First-principles data

## O at the asymmetric 61.9° grain boundary (1 -5 5)/(-7 -1 1) (Σ17) in bcc Mo, lowest arrangement found, 1.41 solute atoms per nm²
r²SCAN results
remark: not checked against measurements; the solute changed the boundary's structure
segregation energy per solute, mean, from its most favourable site in bulk Mo (negative if bound): -2.60 eV